DFT results

As$_{8}$Te$_{3}$ (R-3m, No. 166) by r²SCAN+rVV10 => interband ε2 (3 eV) 19, interband ε2 (5 eV) 5.9
VMnRuPt (Pmmm, No. 47) by DFT-r2SCAN => interband ε2 (0.5 eV) 52, interband ε2 (0.75 eV) 39, interband ε2 (1 eV) 31, interband ε2 (1.25 eV) 36, interband ε2 (1.5 eV) 35, interband ε2 (2 eV) 35
La$_{2}$YMg$_{2}$ (Cmmm, No. 65) by DFT-r2SCAN => interband ε2 (0.5 eV) 52, interband ε2 (0.75 eV) 49, interband ε2 (1 eV) 49, interband ε2 (1.25 eV) 44, interband ε2 (1.5 eV) 33, interband ε2 (2 eV) 19
Y$_{2}$IrSn (P4/mmm, No. 123) by DFT-r2SCAN => interband ε2 (3 eV) 14, interband ε2 (5 eV) 10
CaAg$_{2}$Al (R-3m, No. 166) by DFT-r2SCAN => interband ε2 (0.5 eV) 51, interband ε2 (0.75 eV) 42, interband ε2 (1 eV) 17, interband ε2 (1.25 eV) 8.9, interband ε2 (1.5 eV) 5.8, interband ε2 (2 eV) 3.8
Mg$_{4}$Rh$_{5}$Ge (P4/mmm, No. 123) by DFT-r2SCAN => interband ε2 (3 eV) 9.2, interband ε2 (5 eV) 6.8
La$_{2}$SnBi$_{5}$ (Cmmm, No. 65) by r²SCAN+rVV10 => interband ε2 (0.5 eV) 103, interband ε2 (0.75 eV) 62, interband ε2 (1 eV) 45, interband ε2 (1.25 eV) 31, interband ε2 (1.5 eV) 28, interband ε2 (2 eV) 22
FeRh6Ir (Fm-3m) by DFT-r2SCAN => interband ε2 (3 eV) 14, interband ε2 (5 eV) 4.5
MgPt$_{2}$Ag (I4/mmm, No. 139) by DFT-r2SCAN => interband ε2 (3 eV) 10, interband ε2 (5 eV) 5.4
Nb$_{2}$BeB (Amm2, No. 38) by DFT-r2SCAN => interband ε2 (0.5 eV) 50, interband ε2 (0.75 eV) 22, interband ε2 (1 eV) 19, interband ε2 (1.25 eV) 20, interband ε2 (1.5 eV) 22, interband ε2 (2 eV) 20
Ca$_{2}$NiSn$_{3}$ (Fmmm, No. 69) by DFT-r2SCAN => interband ε2 (3 eV) 13, interband ε2 (5 eV) 7.1
Ni$_{5}$Ir$_{4}$Si$_{4}$ (I4/m, No. 87) by DFT-r2SCAN => interband ε2 (0.5 eV) 68, interband ε2 (0.75 eV) 50, interband ε2 (1 eV) 38, interband ε2 (1.25 eV) 33, interband ε2 (1.5 eV) 31, interband ε2 (2 eV) 21